{"compound": "LaIn3", "space_group": "No. 221", "system": "spin-orbit: if heavy", "method": "phonons alone in r2SCAN, at 300 K", "phonon-limited electrical resistivity at 300 K (r2SCAN, including any spin-orbit correction) [μΩ-cm]": 18.19, "electron λ_mfp (300 K, r2SCAN, any SOC correction applied) [nm]": 7.4}
{"compound": "V3MoO6", "space_group": "No. 146", "method": "r2SCAN+rVV10", "incompressibility [GPa]": 217}